Calculated properties

Calculations on a vacancy on the Ga site near the interface of SiO2 on both polar surfaces of GaN (d = 3.9 Å from interface 2 into GaN, (000-1) N-face of GaN abutting SiO2, NN: 4 N) with HISS (remark: one site in one model; the defect moves or rebonds away from this site; not converged with the cell's size; an unsure charge correction; the same calculation in HSE06 missed its lab check) yield a defect transition level (+4/+3) above EV of GaN of 0.52 eV and a defect transition level (+3/0) above EV of GaN of 1.34 eV. With HSE06 hybrid DFT, we obtain for C on Ga's site with added H near the interface of Al2O3 on GaN(0001) (3.3 Å from the Al2O3/Ga-face GaN(0001) interface (interface 1), on the GaN side) (remark: one site in one model; a metastable level; the passivant doesn't stay bonded at the defect; this method missed its lab check) a defect transition level (+2/+1) above EV of GaN of 2.21 eV and a defect transition level (+1/0) above EV of GaN of 2.20 eV. With HSE06 hybrid DFT, we obtain for a Ga dangling bond (backed by three N) with added SH near the interface of Si3N4 on the polar faces of GaN (0.6 Å into the GaN from interface 1, the Ga face, (0001), of GaN against Si3N4) (remark: one site in one model; a metastable level; the glass itself may hold the carrier; a lower structure may be missing; the passivant also bonds to other atoms; a nearby site is lower; a lower state of another sort isn't counted; the defect moves or rebonds away from this site; the carrier is trapped on other atoms nearby; its depth differs with its charge; this method missed its lab check) a defect transition level (+1/0) above EV of GaN of 0.63 eV. With HISS, we obtain for Ga vacancy near the pseudomorphic Al0.25Ga0.75N/GaN(0001) interface (d = 1.6 Å from interface 2 into GaN, (000-1) N-face of GaN abutting Al0.25Ga0.75N, NN: 4 N) (remark: one site in one model; a metastable level in HSE06; a broken-symmetry spin state; the same calculation in HSE06 missed its lab check) a defect transition level (+1/0) above EV of GaN of 1.44 eV.